First-principles data

## gas-phase dissociative electron attachment e⁻ + SnH3(iPr) → SnH2(iPr) + H⁻
B2GP-PLYP-D3(BJ)//ωB97X-D3(BJ) results
remark: not checked against measurements
0 K thermochemical limit for the reaction: 2.62 eV

## dissociative electron capture by gaseous SnF2Br2 to give SnFBr2⁻ and atomic fluorine
PBE0-D3(BJ)//ωB97X-D3(BJ) results
remark: not checked against measurements
0 K thermochemical limit for the reaction: 0.44 eV